rev-vdW-DF2 run on adsorbed Ni(CO)₄ on Al-terminated NiAl(100) (remark: some starts fell apart, so it may be short-lived) finished: shortest Ni–Al bond length between adsorbate and surface = 2.41 Å, shortest C–Al bond length between adsorbate and surface = 2.08 Å, shortest O–Al bond length between adsorbate and surface = 1.85 Å, longest Ni-C bond length in the adsorbate = 2.02 Å, longest C-O bond length in the adsorbate = 1.31 Å